Computed values

| crystal | symmetry | system | method | remark | result |
|---|---|---|---|---|---|
| the reaction O2* → 2 O* on Ir(111) precovered with 2.9 CH2CHCH2 per nm² | - | 1.03 nm² cell | rev-vdW-DF2 | this method missed its lab check on clean surfaces' barriers | Ea from the adsorbed reactant 0.07 eV; reverse reaction barrier with respect to separately adsorbed products 2.41 eV; coverage-induced shift of the transition-state energy from its clean-surface value, both relative to the gas phase -0.29 eV |
| InOF⁻(g) → InO⁻(g) + F(g) | - | - | ωB97M-V//ωB97X-D3(BJ) | not checked against measurements | energy change on dissociation at 0 K 3.83 eV |
| H-terminated Si(001)-(2×1) | - | band of the twist of SiH2 bonded to two Si (one mode per cell) at the reacting site before the step H* + H* → H2(g) (with one atom from each of two neighbouring top atoms that aren't dimerised (SiH-H and GeH-H); each site atom also has an outer H), 2.4 nm² cell | DFT-PBEsol | not checked against measurements | absolute IR intensity A per cell (E-field perpendicular to the surface) 0.0 km/mol |
| gas-phase reaction LaF2 → LaF + F | - | - | a collision-limit estimate on ωB97M(2)//PBE0-D3(BJ) | not checked against measurements | maximum possible log10 k∞ at 200 °C, k∞ in s⁻¹ -55.3; maximum possible log10 k∞ at 300 °C, k∞ in s⁻¹ -43.0; maximum possible log10 k∞ at 400 °C, k∞ in s⁻¹ -34.3 |
| two-dimensional GeSe monolayer with the SnS-type lattice | - | at +2% strain along the zigzag axis with the other axis held, in a form with no polar shift, on the polar form's lattice | DFT-PBEsol | not checked against measurements | energy relative to the polar phase 33.84 meV per 4-atom cell |
| Ta((CH3)3CN)(N(CH3)2)3(NH) adsorbed on N-terminated ε-TaN(10-11) | - | - | rev-vdW-DF2 | - | shortest interfacial Ta–N bond, adsorbate Ta to surface N 2.34 Å; d_min(Ta_ads-Ta_surf) 3.06 Å; shortest interfacial N–Ta bond, adsorbate N to surface Ta 2.12 Å; C–C bond length in the adsorbate 1.54 Å; longest Ta-N bond length in the adsorbate 2.26 Å; longest C-N bond length in the adsorbate 1.48 Å |
| Mo_6 on TiN(111) with the next N plane completely substituted by F | - | lowest form found, unreacted with the surface | DFT-PBEsol | the same calculation in r2SCAN+rVV10 missed its lab check; rests on an intact structure that is metastable against reacting with the surface; an idealized termination | energy released per atom when isolated adatoms aggregate into the cluster (positive if exothermic) 3.93 eV; energy per atom relative to the bulk metal 3.13 eV; mean adsorption energy per atom relative to free atoms (positive = exothermic) 3.99 eV; fragmentation energy into adsorbed clusters of 3 and 3 atoms 6.90 eV |
| monoclinic hafnia | P21/c, no. 14 | Ti_i, charge -1, spin 1/2, about C1 symmetry, nucleus: O with 4 Hf at 2.12 to 2.24 Å, 4.53 Å from the atom with the most spin | hybrid DFT (HSE06) | - | ¹⁷O A-tensor eigenvalue of smallest magnitude -3.25 MHz; ¹⁷O HFC principal value Aii (second largest in magnitude) -3.80 MHz; largest-magnitude principal value of the ¹⁷O hyperfine tensor -8.21 MHz; A_iso^core(¹⁷O) 0.72 MHz |
| amorphous Si3N4 with 4.3 NH2 and 4.3 NH per nm² | - | HfCl4 adsorbed on a full inhibitor layer of acetylacetone (enol) (bound by Hacac + NH2* → C5H7O2* + NH3; 3.4 per nm²), less one molecule per cell,, 1.16 nm² cell, gas at 10 Pa | transition-state theory on rev-vdW-DF2//r²SCAN+rVV10 | not checked against measurements; one patch of a glass that a learned potential made; the slab has a lower form; with estimated vibrations | log10(equilibrium coverage) of the molecularly adsorbed species at 250 °C, as a fraction of sites and with reactions neglected -1.7 |
| gaseous Rh(Me-amd)⁺ | - | doublet, cation of: (N,N'-dimethylacetamidinato)rhodium | ωB97X-D3(BJ) | - | minimum Rh–N distance between central atom and ligand 1.929 Å; center-to-ligand d_max(Rh–N) 1.952 Å; N–Rh–N angle 66 ° |
| YCu | Pm-3m, no. 221 | - | PBEsol + Boltzmann transport with electron-phonon scattering | the same calculation in r2SCAN missed its lab check | resistivity due to electron-phonon scattering at 295 K 17.1 μΩ·cm; phonon-limited electron mean free path at 295 K, calculated as ρλ divided by the phonon-limited resistivity 6.50 nm |
| an O vacancy near the interface of HfO2 on Si(001) | - | 2.7 Å into the amorphous HfO2 from interface 1, the upper (001) face of Si against HfO2, at a site bonded to 3 Hf | hybrid DFT (HSE06) | one site in one model | net magnetic moment (spin only) in charge state +2 0.00 μ_B; d(Hf–Hf), shortest across the vacancy in the +2 charge state 3.79 Å |
| ZnO(0001) (wurtzite, hydroxylated, 5.6 bridging OH/nm²) | - | surface Zn atom (bonded to 4 O; 1.2 Å below the adsorbate-free surface's top heavy atom; one of 3 alike) beside the adsorbed product of the step O-H* + GaMe3 → O-GaMe2* + CH4, coverage 0.92 per nm² | r²SCAN ΔSCF on r²SCAN+rVV10 geometries | its lab check passed, but had no case like this; the slab has an unscreened polarization field; the product may have lower forms | relaxation contribution to the Zn 2p3/2 chemical shift with respect to the substrate peak 0.23 eV |
| polar o-phase (Pca21) Hf0.5Zr0.5O2 (100) film with 6 layers of metal ions and vacuum on both sides | - | polar axis c, Hf and Zr in alternate planes, 1×2 cell, bare, doped with 2 N for O and 1 O vacancy per 51 Å² cell, dopants in the outermost cation layer at the face with the lower vacuum level before doping | LDA on r²SCAN+rVV10 geometries | not checked against measurements; the doped film is only metastable | N solution energy E_sol (NH3 as source, H2O as by-product) 2.788 eV per N; change in vacuum level difference upon doping (initially higher-E_vac face minus initially lower-E_vac face) -0.10 eV |
| Ga diffusion in bulk fcc Al | - | - | DFT-PBEsol | the same calculation in r2SCAN missed its lab check | Ga–V pair migration energy (Al sites) 0.63 eV |
| rutile-structured TiO2 with Al-for-Ti and F-for-O substitutions (1 and 1, respectively, per 8-f.u. supercell) | - | lowest arrangement found, (101) film clamped to the lattice of SnO2, space group P1, the ideal rutile cell's axes, single domain at 0 K and fixed strain | DFT-PBEsol | the same calculation in r2SCAN+rVV10 missed its lab check; for one orientation of the dopants; the cell is polar, so this may be a frozen ferroelectric's response; r2SCAN+rVV10 missed a lab check of how strain shifts anatase's soft mode; undoped rutile TiO2 comes out much too soft | polarisation response to a 1 MV/cm field normal to the film, in the more polarisable sense 7.92 μC/cm²; out-of-plane Wst at 1 MV/cm (softer field polarity) 3.99 J/cm³ |
| InAs (F-43m) with Sn replacing 1.56% of the In atoms (2.8×10²⁰ cm⁻³) | - | periodic array of neutral dopants, at the undoped r2SCAN+rVV10 lattice, no spin-orbit coupling | TASK on r²SCAN geometries | the same calculation in HSE06 missed its lab check; the sampled k-points may miss some valleys | conduction-electron optical mass m_opt 0.276 m_0; plasma energy Ep without background dielectric screening 1.18 eV |
| dissociation of adsorbed CH3C(CH2)NCH into CH2C(CH2)NCH* and H* on Si-terminated CoSi2(111) | - | - | RPBE//rev-vdW-DF2 | not checked against measurements | reaction energy with each species adsorbed separately 0.43 eV |
| bare Ru(0001) | - | reaction Hf(NEtMe)4 → Hf(NEtMe)3* + NEtMe* (Hf(NEtMe)4 = tetrakis(ethylmethylamido)hafnium) at a full inhibitor layer of butanal (bound by butanal → C4H7O* + ½ H2; 3.8 per nm²), less one molecule per cell,, 1.57 nm² cell, gas at 10 Pa | transition-state theory on optB88-vdW//r²SCAN+rVV10 | not checked against measurements; the product can fall back, so it assumes a further step that takes 1 s; with estimated vibrations | log10 of the net rate per site in s⁻¹ at 150 °C, ignoring competing reactions -9.5; log10 of the net rate per site in s⁻¹ at 250 °C, ignoring competing reactions -9.0; log10 of the net rate per site in s⁻¹ at 350 °C, ignoring competing reactions -8.9 |
| an adlayer of atomic F on Si/Ti-terminated Ti5Si3(0001) | - | 1.44 nm² cell | RPBE//rev-vdW-DF2 | not checked against measurements; its magnetic state may differ from rev-vdW-DF2's | E_f per adsorbate at 4.2 nm⁻² (average, referenced to F2(g)) -4.40 eV; E_f per adsorbate at 6.3 nm⁻² (average, referenced to F2(g)) -4.19 eV; E_f per adsorbate at 8.3 nm⁻² (average, referenced to F2(g)) -4.01 eV |
| MgCl2 in its bulk form | R-3m | etch reaction MgCl2(s) + pyridine(g) → MgCl2(py)(g) (py = pyridine) | RPBE//r²SCAN+rVV10 | only r2SCAN+rVV10 has a lab check's verdict | ΔE_overall per atom removed 0.37 eV |
| Si3H8(ads) → SiH3SiH2(ads) + SiH3(ads) on ScSi(010) (Sc/Si termination, cell axes c < a < b) | - | - | harmonic transition-state theory on rev-vdW-DF2 | this method missed its lab check on barriers; it probably has a faster way to split | log10 of the rate constant of the forward reaction in s⁻¹ at 200 °C 12.3; log10 of the rate constant of the forward reaction in s⁻¹ at 300 °C 12.6; log10 of the rate constant of the forward reaction in s⁻¹ at 400 °C 12.7; 300 °C reverse rate constant per site at unit coverages, log10(k/s⁻¹) 6.6; common logarithm of the reaction probability per molecule striking the surface from the gas at 300 °C 0.0 |
| a-InGaZnO4 | - | In atom (bonded to 5 O; 3.02 Å from the defect) at interstitial H (charge -1; as a hydroxyl; nearest metals Ga at 2.2 Å, Ga at 2.5 Å, Ga at 2.7 Å, Zn at 2.8 Å and In at 3.0 Å) | LAK on r²SCAN geometries | such values missed their lab check, which had only other elements; a learned potential made the glass; metals trap two of the electrons, and in HSE06 such forms are almost never as stable as charge +1; includes a lasting rearrangement of the glass | ¹¹⁵In quadrupolar coupling constant C_Q 222 MHz |
| alpha-quartz silica | - | H_i, charge 0, spin 1/2, about C2 symmetry, nucleus: O with 2 Si at 1.61 Å, 2.36 Å from the atom with the most spin, mean of 2 alike | PBEsol on HSE06 geometries | this charge is never the stable one | Fermi contact hyperfine coupling a_iso of ¹⁷O -15.1 MHz; axial component of the ¹⁷O hyperfine tensor, (A∥ − A_iso)/2 -4.50 MHz; oxygen-17 quadrupole coupling constant (QCC) -5.15 MHz; N↑ − N↓ in the atom's Voronoi cell 0.026 electrons |